DFT results

amorphous SiO2 with 4.1 OH/nm², reaction O-H* + RuCpEt(CO)2 → O-Ru(C5H5)(CO)2* + C2H6 (RuCpEt(CO)2 = dicarbonyl(cyclopentadienyl)(ethyl)ruthenium) at a full inhibitor layer of (dimethylamino)trimethylsilane (bound by SiMe3(NMe2) + H* → SiC3H9* + C2H7N; 2.8 per nm²), less one molecule per cell,, supercell area 1.45 nm², p_gas = 10 Pa by transition-state theory on ωB97M-V//r2SCAN+rVV10 (remark: not checked against measurements; a spectator ligand has slipped on or left its metal; one patch of a glass that a learned potential made; the slab has a lower form; with estimated vibrations) → base-10 logarithm of the per-site net rate in s⁻¹ at 150 °C, assuming no competing reactions -27.0, base-10 logarithm of the per-site net rate in s⁻¹ at 250 °C, assuming no competing reactions -22.0, base-10 logarithm of the per-site net rate in s⁻¹ at 350 °C, assuming no competing reactions -18.7